According to GGA-PBEsol, As4 Ga5 Sb1 (space group Cm) (+4.5% [010] uniaxial strain, lateral dimensions fixed) has an average nearest-neighbour interatomic distance of 2.500 angstrom, a distance from antimony to the closest atom in its first coordination shell of 2.643 angstrom and a longest Sb–X distance (X = first-shell neighbor) of 2.648 angstrom.
According to GGA-PBE, Al1 Ga5 N3 Sb3 (space group Pm) (+2% biaxial (010) strain at constant perpendicular cell length) has an average nearest-neighbour interatomic distance of 2.185 angstrom, a distance from aluminum to the closest atom in its first coordination shell of 1.846 angstrom and a longest Al–X distance (X = first-shell neighbor) of 1.975 angstrom.
According to GGA-PBE, a sheet of Ga3 S1 Se2 has an average nearest-neighbour interatomic distance of 2.424 angstrom, a z_max − z_min of the atomic positions of 4.919 angstrom, a length of lattice vector a of 3.752 angstrom, a b-axis length of 19.47 angstrom and a mean bond length between the Ga site and its 4 nearest neighbours of 2.455 angstrom.
According to r²SCAN, In7AlP7As (space group Pm) (+1.5% biaxial strain in the (001) plane, other dimensions held) has an average nearest-neighbour interatomic distance of 2.532 angstrom, a distance from indium to the closest atom in its first coordination shell of 2.547 angstrom and a longest In–X distance (X = first-shell neighbor) of 2.646 angstrom.